Simulation summary

| Crystal | Symmetry | Case | Method | Remark | Result |
|---|---|---|---|---|---|
| 2H-copper(I) gallium oxide | #194 | - | DFT-PBE | - | lowest zone-center optical phonon frequency (negative if imaginary) 50.77 cm-1; direction-averaged optical dielectric constant 5.797; long-wavelength index of refraction (isotropic average) 2.408 |
| ordered Sn0.5Si0.5InO3 | #87 | - | MACE-MPA-0 (machine-learned potential) | - | lowest zone-center optical phonon frequency (negative if imaginary) -130.9 cm-1 |
| Al1 As3 Ga2 | #44 | +3% uniaxial strain along [010], other dimensions held | PET-OMAD-S (machine-learned potential) | - | lowest zone-center optical phonon frequency (negative if imaginary) 74.56 cm-1 |
| Ga2 O6 Zn3 | #160 | - | SevenNet-l3i5 (machine-learned potential) | - | lowest zone-center optical phonon frequency (negative if imaginary) 54.34 cm-1 |
| NiBi2SnO6 | Cm | - | MACE-MPA-0 (machine-learned potential) | not the ground state | lowest zone-center optical phonon frequency (negative if imaginary) -39.58 cm-1 |
| TaWMoN3 | R3 | - | PET-MAD-S 1.6 (machine-learned potential) | - | lowest zone-center optical phonon frequency (negative if imaginary) 155.7 cm-1 |
| Bi2 O6 Pb1 Sn1 | #25 | - | SevenNet-l3i5 (machine-learned potential) | - | lowest zone-center optical phonon frequency (negative if imaginary) -160.2 cm-1 |
| Re (rhenium) | #194 | +1% uniaxial strain along [0001] | DFT-PBE | - | lowest zone-center optical phonon frequency (negative if imaginary) 83.41 cm-1 |